Calculated properties

DFT-r2SCAN run on Hf₈Ti₂₀Nb₄CuC₂₀S₁₆ [P3m1, #156] finished: net moment = 0.00 μB/atom
the Bethe-Salpeter equation (on r2SCAN's bands) run on Ge₂NbOF₇ [Pc, #7], gap: HSE06 finished: binding energy of the lowest singlet exciton by the Bethe-Salpeter equation = 1.580 eV, height of the first bright exciton above the lowest singlet = 224 meV, separation of the lowest singlet from the first that isn't dark = 224 meV, total oscillator strength of the first bright exciton = 0.15 per nm³, best-polarised oscillator strength of the first bright exciton = 0.5 per nm³, height of the lowest singlet exciton above the lowest triplet = 241.8 meV
DFT-r2SCAN run on ReIr [P-6m2, #187] finished: density = 21.92 g/cm³, energy above competing phases = 107 meV/atom, cohesive energy = 7.54 eV/atom, states at Fermi level = 0.64 per eV per atom
DFT-r2SCAN run on Zr₃Pd₅In [P4/nmm, #129] finished: bulk modulus = 144 GPa